{"formula": "non-crystalline Al2O3 with 7.2 surface OH groups per square nanometer", "case": "reaction O-H* + BuCCH → O-(BuCCH·H)* (BuCCH = 1-hexyne), 1.11 nm² cell", "xc": "ωB97M-V//r2SCAN+rVV10", "remark": "r2SCAN+rVV10 missed its lab check on barriers; one patch of a glass that a learned potential made; other bonds change too; the slab has a lower form", "transition-state energy (relative to the separated reactants) [eV]": 0.78}
{"formula": "amorphous Si3N4, surface groups: 4.3 NH2/nm² + 4.3 NH/nm²", "case": "reaction [C2H3O2]* + HfCp2Me2 → Me* + [C2H3O2]Hf(C5H5)2Me (HfCp2Me2 = bis(cyclopentadienyl)dimethylhafnium) at a full inhibitor layer of acetic acid (bound by AcOH + NH2* → C2H3O2* + NH3; 4.3 per nm²), 1.16 nm² cell", "xc": "ωB97M-V//r2SCAN+rVV10", "remark": "not checked against measurements; from a constrained structure, not a true saddle; its edge-sharing tetrahedra may be unusually reactive; one patch of a glass that a learned potential made; other bonds change too; the slab has a lower form; the true top may be higher", "transition-state energy (relative to the separated reactants) [eV]": 1.65, "activation barrier (from the adsorbed state) [eV]": 2.65}
{"formula": "hydrogenated amorphous silicon carbide (SiC:H) with 42% H (modelled as Si40C44H60)", "case": "reaction Si-C + H2 → Si-H + H-C of one molecule with one Si-C bond, at one 1.88 Å bond picked as typical, with the attacked Si bonded to 1 H and 3 C, and the leaving C to 2 H and 2 Si at angles of 108°, 111° and 112° to the bond", "xc": "PBE0-D3(BJ) on r2SCAN+rVV10 geometries", "remark": "barely checked against measurements; the glass is a bond-switching model; other bonds change too; probably about 0.2 eV too low, to judge by coupled cluster on molecules", "transition-state energy (relative to the free gas and the empty glass) [eV]": 2.77, "activation barrier (from the molecule's lowest state beside the bond) [eV]": 2.64}
{"formula": "clean (100) surface of TiN", "case": "reaction Ru(dmbd)(CO)3 → Ru(dmbd)(CO)2* + CO* (Ru(dmbd)(CO)3 = tricarbonyl(2,3-dimethylbutadiene)ruthenium) at a full inhibitor layer of acetylacetone (enol) (bound by Hacac → C5H7O2* + ½ H2; 3.4 per nm²), less one molecule per cell,, 1.78 nm² cell", "xc": "optB88-vdW//r2SCAN+rVV10", "remark": "not checked against measurements", "transition-state energy (relative to the separated reactants) [eV]": 0.63, "shift of the transition-state energy by the inhibitor (inhibited less uninhibited surface, each at its best site) [eV]": 1.48, "reaction energy (from the separated reactants to the adsorbed products) [eV]": -0.41}
{"formula": "clean (110) facet of W", "case": "reaction [C4H11O3P]* + Mo(PhEt)2 → [C4H11O3P]Mo(PhEt)* + PhEt (Mo(PhEt)2 = bis(ethylbenzene)molybdenum) at a full inhibitor layer of butylphosphonic acid (bound by BuPO3H2 → PC4H10O3* + ½ H2; 5.4 per nm²), 1.48 nm² cell", "xc": "optB88-vdW//r2SCAN+rVV10", "remark": "not checked against measurements; from a constrained structure, not a true saddle", "transition-state energy (relative to the separated reactants) [eV]": 6.04, "activation barrier (from the adsorbed state) [eV]": 6.94}
{"formula": "non-crystalline HfO2 with 6.7 surface OH groups per square nanometer", "case": "reaction O-H* + Hf(NEtMe)4 → O-Hf(NEtMe)3* + HNEtMe (Hf(NEtMe)4 = tetrakis(ethylmethylamido)hafnium) at a full inhibitor layer of butanethiol (bound by BuSH + OH* → C4H9S* + H2O; 3.3 per nm²), 1.19 nm² cell", "xc": "HSE06-D3(BJ)//r2SCAN+rVV10", "remark": "not checked against measurements; from a constrained structure, not a true saddle; one patch of a glass that a learned potential made", "transition-state energy (relative to the separated reactants) [eV]": 0.62, "activation barrier (from the adsorbed state) [eV]": 1.52, "shift of the transition-state energy by the inhibitor (inhibited less uninhibited surface, each at its best site) [eV]": 2.82}
{"formula": "(0001) surface of wurtzite CoO bearing 5.7 bridging OH groups per square nanometre, representing cobalt native oxide", "case": "reaction O-H* + MoO2Cl2 → O-MoO2Cl* + HCl, 1.40 nm² cell", "xc": "rev-vdW-DF2//r2SCAN+rVV10", "remark": "r2SCAN+rVV10 missed its lab check on barriers; a lower path may exist; a structure isn't fully relaxed; other bonds change too; this method nearly closes the oxide's gap", "transition-state energy (relative to the separated reactants) [eV]": -1.26}
{"formula": "non-crystalline TiO2 with 4.1 surface OH groups per square nanometer", "case": "reaction Ru(tmm)(CO)3 → Ru(tmm)(CO)2* + CO (Ru(tmm)(CO)3 = tricarbonyl(trimethylenemethane)ruthenium) at a full inhibitor layer of pyridine (bound by pyridine + H* → C5H6N*; 1.4 per nm²), less one molecule per cell,, 1.46 nm² cell", "xc": "HSE06-D3(BJ)//r2SCAN+rVV10", "remark": "not checked against measurements; an unconfirmed saddle; one patch of a glass that a learned potential made", "transition-state energy (relative to the separated reactants) [eV]": 1.05, "activation barrier (from the adsorbed state) [eV]": 1.83, "shift of the transition-state energy by the inhibitor (inhibited less uninhibited surface, each at its best site) [eV]": 0.24}
{"formula": "bare Mo(110)", "case": "reaction [C2H3N3]* + Mo(CO)6 → [C2H3N3]Mo(CO)5* + CO at a full inhibitor layer of 1,2,4-triazole (bound by triazole → C2H3N3*; 2.6 per nm²), 1.54 nm² cell", "xc": "rev-vdW-DF2//r2SCAN+rVV10", "remark": "not checked against measurements; from a constrained structure, not a true saddle", "transition-state energy (relative to the separated reactants) [eV]": 0.50, "activation barrier (from the adsorbed state) [eV]": 0.98}
{"formula": "silicon (100)-(2×1) surface in which every dimer carries one OH group and one hydrogen atom (OH always on the same side of the row)", "case": "reaction Si-H* + Ru(EtCp)2 → Si-Ru(EtCp)* + EtCpH (Ru(EtCp)2 = bis(ethylcyclopentadienyl)ruthenium) at a full inhibitor layer of (dimethylamino)trimethylsilane (bound by SiMe3(NMe2) + H* → SiC3H9* + C2H7N; 3.4 per nm²), 1.18 nm² cell", "xc": "optB88-vdW//r2SCAN+rVV10", "remark": "not checked against measurements; from a constrained structure, not a true saddle", "transition-state energy (relative to the separated reactants) [eV]": 6.91}
{"formula": "bare C54-TiSi2(001)", "case": "reaction SiMe3(NMe2) → SiMe3* + NMe2* (with further changes of bonds; SiMe3(NMe2) = (dimethylamino)trimethylsilane), 1.57 nm² cell", "xc": "rev-vdW-DF2//r2SCAN+rVV10", "remark": "r2SCAN+rVV10 missed its lab check on barriers; the slab has a lower form", "transition-state energy (relative to the separated reactants) [eV]": -0.18}
{"formula": "clean (111) facet of Cu", "case": "reaction Ru(tmm)(CO)3 → Ru(CO)3* + tmm* (Ru(tmm)(CO)3 = tricarbonyl(trimethylenemethane)ruthenium) at a full inhibitor layer of aniline (bound by aniline → C6H6N* + ½ H2; 5.4 per nm²), less one molecule per cell,, 1.48 nm² cell", "xc": "r2SCAN+rVV10", "remark": "not checked against measurements; the top may be a constrained point on the way into the layer", "transition-state energy (relative to the separated reactants) [eV]": 2.13, "activation barrier (from the adsorbed state) [eV]": 2.60, "shift of the transition-state energy by the inhibitor (inhibited less uninhibited surface, each at its best site) [eV]": 2.66}
{"formula": "amorphous WO3 with 4.1 × 10¹⁴ OH/cm² (model of W native oxide)", "case": "reaction [C2H3O2]* + Ru(EtCp)2 → EtCp* + [C2H3O2]Ru(EtCp) (Ru(EtCp)2 = bis(ethylcyclopentadienyl)ruthenium) at a full inhibitor layer of acetic acid (bound by AcOH + OH* → C2H3O2* + H2O; 3.4 per nm²), 1.46 nm² cell", "xc": "rev-vdW-DF2//r2SCAN+rVV10", "remark": "not checked against measurements; from a constrained structure, not a true saddle; one patch of a glass that a learned potential made", "transition-state energy (relative to the separated reactants) [eV]": 2.19, "activation barrier (from the adsorbed state) [eV]": 2.98}
{"formula": "clean (0001) facet of Ru", "case": "reaction [C4H10O3P]H* + Ru(EtCp)2 → [C4H10O3P]Ru(EtCp)* + EtCpH (Ru(EtCp)2 = bis(ethylcyclopentadienyl)ruthenium) at a full inhibitor layer of butylphosphonic acid (bound by BuPO3H2 → PC4H10O3* + ½ H2; 5.7 per nm²), less one molecule per cell,, 1.57 nm² cell", "xc": "r2SCAN+rVV10", "remark": "not checked against measurements; from a constrained structure, not a true saddle; the reference layer relaxed to a lower form", "transition-state energy (relative to the separated reactants) [eV]": 3.58, "activation barrier (from the adsorbed state) [eV]": 4.29}
{"formula": "non-crystalline SiO2 with 4.1 surface OH groups per square nanometer", "case": "reaction O-H* + HfCl4 → O-HfCl3* + HCl at a full inhibitor layer of butylphosphonic acid (bound by BuPO3H2 + OH* → PC4H10O3* + H2O; 3.4 per nm²), 1.45 nm² cell", "xc": "optB88-vdW//r2SCAN+rVV10", "remark": "not checked against measurements; an unconfirmed saddle; one patch of a glass that a learned potential made; the slab has a lower form", "transition-state energy (relative to the separated reactants) [eV]": 0.45, "activation barrier (from the adsorbed state) [eV]": 2.41, "shift of the transition-state energy by the inhibitor (inhibited less uninhibited surface, each at its best site) [eV]": 1.14}
{"formula": "hydroxylated m-ZrO2(-111) with 4.5 × 10¹⁴ bridging OH/cm²", "case": "reaction [C4H10O3P]H* + Hf(NMe2)4 → [C4H10O3P]Hf(NMe2)3* + HNMe2 (Hf(NMe2)4 = tetrakis(dimethylamido)hafnium) at a full inhibitor layer of butylphosphonic acid (bound by BuPO3H2 + OH* → PC4H10O3* + H2O; 4.5 per nm²), 1.33 nm² cell", "xc": "r2SCAN+rVV10", "remark": "not checked against measurements; an unconfirmed saddle; the reference layer relaxed to a lower form", "transition-state energy (relative to the separated reactants) [eV]": -0.46, "activation barrier (from the adsorbed state) [eV]": 0.31}
{"formula": "F-doped silicon oxide (SiOF) with 7 at.% F (amorphous Si36F8O68 model)", "case": "reaction Si-F + HCl → Si-Cl + HF of one molecule with one Si-F bond, at one 1.58 Å bond picked for a low transition state, with the attacked Si bonded to F at 1.58, O at 1.61, O at 1.61 and O at 1.61 Å, and the leaving F to 1 Si", "xc": "r2SCAN on r2SCAN+rVV10 geometries", "remark": "barely checked against measurements; the glass is a bond-switching model; probably about 0.2 eV too low, to judge by coupled cluster on molecules", "transition-state energy (relative to the free gas and the empty glass) [eV]": 1.66, "activation barrier (from the molecule's lowest state beside the bond) [eV]": 1.83}
{"formula": "hydrogenated amorphous silicon carbonitride (SiCN:H) with 39% H (modelled as Si36N22C28H54)", "case": "reaction Si-C + CH3OH → Si-OCH3 + H-C of one molecule with one Si-C bond, mean over 3 typical bonds", "xc": "rev-vdW-DF2 on r2SCAN+rVV10 geometries", "remark": "barely checked against measurements; the glass is a bond-switching model; probably about 0.2 eV too low, to judge by coupled cluster on molecules; many such bonds gave no path", "transition-state energy (relative to the free gas and the empty glass) [eV]": 2.50, "activation barrier (from the molecule's lowest state beside the bond) [eV]": 3.03}
{"formula": "porous organosilicate glass (SiCOH) with two methyl groups to three Si (modelled as Si27C18O45H54)", "case": "reaction Si-O + HF → Si-F + H-O of one molecule with one Si-O bond, at one 1.62 Å bond picked as typical, with the attacked Si bonded to 3 O and 1 C, and the leaving O to 2 Si at an angle of 139° to the bond", "xc": "r2SCAN on r2SCAN+rVV10 geometries", "remark": "barely checked against measurements; the glass is a bond-switching model; probably about 0.2 eV too low, to judge by coupled cluster on molecules; the highest of 2 saddles", "transition-state energy (relative to the free gas and the empty glass) [eV]": 1.03, "activation barrier (from the molecule's lowest state beside the bond) [eV]": 1.44}
{"formula": "model Ru native oxide: disordered RuO2 overlayer on Ru(0001), 3.8 OH per nm²", "case": "reaction O-[C3H9Si]* + Ru(EtCp)2 → O-Ru(EtCp)* + [C3H9Si]EtCp (Ru(EtCp)2 = bis(ethylcyclopentadienyl)ruthenium) at a full inhibitor layer of (dimethylamino)trimethylsilane (bound by SiMe3(NMe2) + H* → SiC3H9* + C2H7N; 2.5 per nm²), 1.57 nm² cell", "xc": "rev-vdW-DF2//r2SCAN+rVV10", "remark": "not checked against measurements; from a constrained structure, not a true saddle; its electronic state is in doubt; one patch of a glass that a learned potential made", "transition-state energy (relative to the separated reactants) [eV]": 3.85, "activation barrier (from the adsorbed state) [eV]": 4.47}
{"formula": "amorphous MgSiO3", "case": "reaction Si-O + NH3 → Si-NH2 + H-O of one molecule with one Si-O bond, at one 1.62 Å bond picked as typical, with the attacked Si bonded to 4 O, and the leaving O to 1 Si and 3 Mg at angles of 80°, 128° and 139° to the bond", "xc": "r2SCAN+rVV10", "remark": "barely checked against measurements; a learned potential made the glass; other bonds change too; probably about 0.2 eV too low, to judge by coupled cluster on molecules; the search is unsure in glasses with a metal; the highest of 3 saddles; counted from a lower form of the glass", "transition-state energy (relative to the free gas and the empty glass) [eV]": 2.55}
{"formula": "amorphous phase of Zr2Al2O7", "case": "reaction Zr-O + H2O → Zr-OH + H-O of one molecule with one Zr-O bond, mean over 2 typical bonds", "xc": "rev-vdW-DF2 on r2SCAN+rVV10 geometries", "remark": "barely checked against measurements; a learned potential made the glass; probably about 0.2 eV too low, to judge by coupled cluster on molecules; the search is unsure in glasses with a metal; many such bonds gave no path; the molecule may have easier ways to react; at some sites the attacked bond doesn't fully break; a higher saddle may lie on the way; at some sites a higher saddle may lie on the way", "transition-state energy (relative to the free gas and the empty glass) [eV]": 2.16}
{"formula": "Cu2O(100) with 5.6 bridging OH per nm² (a model of copper's native oxide)", "case": "reaction O-H* + MoCl5 → O-MoCl4* + HCl at a full inhibitor layer of aniline (bound by aniline + OH* → C6H6N* + H2O; 4.2 per nm²), 1.43 nm² cell", "xc": "rev-vdW-DF2//r2SCAN+rVV10", "remark": "not checked against measurements", "transition-state energy (relative to the separated reactants) [eV]": 1.61, "shift of the transition-state energy by the inhibitor (inhibited less uninhibited surface, each at its best site) [eV]": 3.09, "reaction energy (from the separated reactants to the adsorbed products) [eV]": 0.17, "reaction energy (from the separated reactants to the separated products) [eV]": 0.43}
{"formula": "Si42C10O64 model of amorphous silicon oxycarbide containing 9 at.% carbon and no hydrogen", "case": "reaction Si-C + H2O → Si-OH + H-C of one molecule with one Si-C bond, at one 1.89 Å bond picked as typical, with the attacked Si bonded to 3 O and 1 C, and the leaving C to 4 Si at angles of 107°, 114° and 117° to the bond", "xc": "PBE0-D3(BJ) on r2SCAN+rVV10 geometries", "remark": "barely checked against measurements; the glass is a bond-switching model; probably about 0.2 eV too low, to judge by coupled cluster on molecules", "transition-state energy (relative to the free gas and the empty glass) [eV]": 2.56, "activation barrier (from the molecule's lowest state beside the bond) [eV]": 2.59}
{"formula": "amorphous MgAl2O4", "case": "reaction Mg-O + H2O → Mg-OH + H-O of one molecule with one Mg-O bond, at one 2.14 Å bond picked for a low product, with the attacked Mg bonded to 5 O, and the leaving O to 2 Al and 2 Mg at angles of 106°, 116° and 130° to the bond", "xc": "PBE0-D3(BJ) on r2SCAN+rVV10 geometries", "remark": "barely checked against measurements; a learned potential made the glass; other bonds change too; probably about 0.2 eV too low, to judge by coupled cluster on molecules; the search is unsure in glasses with a metal; includes a lasting rearrangement of the glass", "transition-state energy (relative to the free gas and the empty glass) [eV]": 0.17}
{"formula": "OSG network (SiCOH) of composition Si32C16O48H32 whose bridging units are 25% CH2", "case": "reaction Si-O + HF → Si-F + H-O of one molecule with one Si-O bond, at one 1.63 Å bond picked as typical, with the attacked Si bonded to 4 O, and the leaving O to 2 Si at an angle of 128° to the bond", "xc": "r2SCAN on r2SCAN+rVV10 geometries", "remark": "barely checked against measurements; the glass is a bond-switching model; probably about 0.2 eV too low, to judge by coupled cluster on molecules", "transition-state energy (relative to the free gas and the empty glass) [eV]": 1.21, "activation barrier (from the molecule's lowest state beside the bond) [eV]": 1.53}
{"formula": "OSG (SiCOH) with one methyl group per three Si atoms (modeled as Si30C10O55H30)", "case": "reaction Si-O + H2 → Si-H + H-O of one molecule with one Si-O bond, at one 1.61 Å bond picked as typical, with the attacked Si bonded to 4 O, and the leaving O to 2 Si at an angle of 142° to the bond", "xc": "PBE0-D3(BJ) on r2SCAN+rVV10 geometries", "remark": "barely checked against measurements; the glass is a bond-switching model; probably about 0.2 eV too low, to judge by coupled cluster on molecules", "transition-state energy (relative to the free gas and the empty glass) [eV]": 2.54, "activation barrier (from the molecule's lowest state beside the bond) [eV]": 2.66}
{"formula": "amorphous phase of Ta2O5", "case": "reaction Ta-O + NH3 → Ta-NH2 + H-O of one molecule with one Ta-O bond, at one 2.07 Å bond picked as typical, with the attacked Ta bonded to 6 O, and the leaving O to 3 Ta at angles of 106° and 106° to the bond", "xc": "r2SCAN on r2SCAN+rVV10 geometries", "remark": "barely checked against measurements; a learned potential made the glass; other bonds change too; probably about 0.2 eV too low, to judge by coupled cluster on molecules; the search is unsure in glasses with a metal; the attacked bond doesn't fully break; a higher saddle may lie on the way", "transition-state energy (relative to the free gas and the empty glass) [eV]": 2.03}
{"formula": "a-SiCN:H (21 at.% H, Si46N32C26H28)", "case": "reaction Si-H + NH3 → Si-NH2 + H2 of one molecule with one Si-H bond, at one 1.49 Å bond picked for a low transition state, with the attacked Si bonded to 1 H and 3 C, and the leaving H to 1 Si", "xc": "rev-vdW-DF2 on r2SCAN+rVV10 geometries", "remark": "barely checked against measurements; the glass is a bond-switching model; other bonds change too; this glass's gap and easiest reactions may be those of defects; probably about 0.2 eV too low, to judge by coupled cluster on molecules; the highest of 2 saddles", "transition-state energy (relative to the free gas and the empty glass) [eV]": 0.95, "activation barrier (from the molecule's lowest state beside the bond) [eV]": 1.28}